F on O's site in amorphous InGaZnO4 (charge -1, as a fluoride ion, with two electrons trapped near it, with F bonded to Ga at 2.13 Å, In at 2.21 Å, In at 2.32 Å, In at 2.50 Å) was studied in DFT-r2SCAN (remark: a learned potential made the glass; in a larger cell the conduction band may take its electrons), where its maximum harmonic wavenumber ν̃_max of the defect atoms, host held fixed equals 368 cm^-1 and its Bader charge q_Bader of that F equals -0.82 e. Within r2SCAN+rVV10, a graphene-supported single Ge adatom is found to have a distance to the closest C atom at the transition state for the easiest surface hop of 2.50 Å, an adatom height at the transition state of the easiest hop, relative to the clean surface's outermost atom of 2.52 Å, a Bader charge at the saddle point of the lowest-barrier hop of 0.14 e and a magnitude of the adatom's Hirshfeld spin moment at the transition state of the lowest-barrier hop of 1.45 Bohr magnetons. Within rev-vdW-DF2, CH3C(CH2)CH3 adsorbed on the Ru(0001) surface is found to have a shortest C-Ru distance (adsorbate C, surface Ru) of 2.17 Å, a shortest H-Ru distance (adsorbate H, surface Ru) of 2.00 Å, a C–H bond distance in the adsorbate of 1.15 Å and a d_max(C-C) within the adsorbate of 1.51 Å. Within optB88-vdW//r2SCAN+rVV10, the reaction O-H* + Ru(acac)2(CO)2 → O-Ru(acac)(CO)2* + Hacac (Ru(acac)2(CO)2 = bis(acetylacetonato)dicarbonylruthenium) at a full inhibitor layer of (dimethylamino)trimethylsilane (bound by SiMe3(NMe2) + H* → SiC3H9* + C2H7N; 2.8 per nm²), less one molecule per cell, on a-SiO2 (4.1 OH/nm²) (surface cell area 1.45 nm²) (remark: not checked against measurements; one patch of a glass that a learned potential made; the slab has a lower form; the top may be a constrained point on the way into the layer) is found to have a transition-state energy relative to the separated reactants of 0.51 eV and a shift of the transition-state energy by the inhibitor, inhibited less uninhibited surface, each at its best site of 1.03 eV. The reaction HfCl4 → HfCl3* + Cl* at a full inhibitor layer of (dimethylamino)trimethylsilane (bound by SiMe3(NMe2) + H* → SiC3H9* + C2H7N; 2.5 per nm²), less one molecule per cell, on amorphous HfO2 with 6.7 OH per nm² (1.19 nm² cell, gas at 10 Pa) was studied in transition-state theory on HSE06-D3(BJ)//r2SCAN+rVV10 (remark: not checked against measurements; an unconfirmed saddle; in the adsorbed product the ligand only bridges to the surface; one patch of a glass that a learned potential made; the product can fall back, so it assumes a further step that takes 1 s; with estimated vibrations), where its log10(net TOF / s⁻¹) at 150 °C, without competing reactions equals -4.0, its log10(net TOF / s⁻¹) at 250 °C, without competing reactions equals -3.0 and its log10(net TOF / s⁻¹) at 350 °C, without competing reactions equals -2.4. Within DFT-r2SCAN, an In atom (neighbours O at 2.06, 2.14, 2.15, 2.16 and 2.36 Å; nearest metal Zn at 2.99 Å; 5.03 Å from the defect) at an O vacancy (charge +1; the missing O was bonded to 4 Zn; nearest metals Zn at 1.9 Å, Zn at 2.1 Å, Zn at 2.3 Å, Zn at 3.1 Å and In at 3.5 Å) in amorphous In-Ga-Zn oxide (In:Ga:Zn = 1:1:4) (remark: not checked against measurements; a learned potential made the glass; this method's Ga and In couplings were 30 to 70% too small in two measured radicals; the isotropic part lacks core polarization; this form is never the stable one in HSE06) is found to have an isotropic hyperfine constant A_iso of ¹¹⁵In of 63.1 MHz, a smallest-magnitude principal value of the ¹¹⁵In hyperfine tensor of 61.8 MHz, a ¹¹⁵In A-tensor principal value (middle by absolute value) of 62.1 MHz and a ¹¹⁵In hyperfine coupling tensor principal component (largest in magnitude) of 65.2 MHz. the reaction Mo((CH3)3CN)2Cl2* + Al* → Mo((CH3)3CN)2Cl* + AlCl* on Mo(110) was studied in harmonic transition-state theory on rev-vdW-DF2 (remark: this method missed its lab check on barriers; the barrier may be far too high, as the path may not begin at the reactant's lowest pose; an earlier saddle may be higher), where its log10 of the forward rate constant in site⁻¹ s⁻¹ at 200 °C and unit coverages equals 7.2, its log10 of the forward rate constant in site⁻¹ s⁻¹ at 300 °C and unit coverages equals 8.2, its log10 of the forward rate constant in site⁻¹ s⁻¹ at 400 °C and unit coverages equals 8.8 and its base-10 logarithm of the per-site reverse rate constant in s⁻¹ at 300 °C and unit coverages equals 8.8. Benzenethiol adsorbed on a-Al2O3 (7.2 OH/nm²) (lateral cell area 1.11 nm², under 10 Pa of gas) was studied in transition-state theory on ωB97M-V//r2SCAN+rVV10 (remark: not checked against measurements; one patch of a glass that a learned potential made; the slab has a lower form), where its log10 of the fractional coverage of physisorbed or chemisorbed intact molecules in equilibrium with the gas at 250 °C, not counting reactions equals -3.4. ZnMe2 adsorbed on Si(100)-(2×1), with one OH and one H on each dimer, and every OH on the same side of the row (adsorbed without dissociation, 0.85/nm²) was studied in ωB97M-V//r2SCAN+rVV10 (remark: not checked against measurements), where its adsorption energy, negative when adsorption is favourable equals -0.53 eV.